formula; space group; system; theory; result; measured
ZrTi3N3; Cm; spin-orbit: if heavy; linear response in r²SCAN; electron-phonon coupling λ 0.46; -
ScGa2RhO6; P-1; (100) facet; r2SCAN; surface energy 0.98 J/m²; -
Zr6N5; P4/mmm; -; r2SCAN; energy of formation -1.76 eV per atom; -
GeSiTe3; P-31m; -; r²SCAN+rVV10; energy of formation -0.07 eV per atom; -
TaVO5; Cc; -; r²SCAN+U; "shear modulus 38 GPa; Young's modulus 92 GPa"; -
HfS2; P63/mmc; -; r²SCAN+D4; volume 22.7 Å³ per atom; -
Na3CaFe2(PO4)3; C2/c; -; r²SCAN+U; lowest optical vibration 69 cm⁻¹; -
BeB2O4; I-4; -; r2SCAN; net moment 0.00 μB per atom; -
PmMgGe; I4/mmm; -; r2SCAN; phonon-limited resistivity at 300 K along the best direction 38.13 μΩ cm; -
V2BeC2; P63/mmc; -; r2SCAN; energy of formation -0.38 eV per atom; -
CdZnSb3As; P21/c; -; r2SCAN; bulk modulus 43 GPa; -
2H-SnS2; P-3m1; -; r2SCAN; calculated band gap 1.89 eV; band gap = 2.3 eV (hexagonal)
Ge2SiAs3; C2/m; -; r²SCAN+rVV10; net moment 0.00 μB per atom; -
HoBO3; R-3c; -; r2SCAN; volume 11.7 Å³ per atom; -
Na6PdGe2S8; P-1; -; rev-vdW-DF2; net moment 0.00 μB per atom; -
LiAlTi2O6; R3; -; r2SCAN; "density 3.93 g/cm³; energy above competing phases 25 meV/atom; cohesive energy 6.32 eV/atom"; -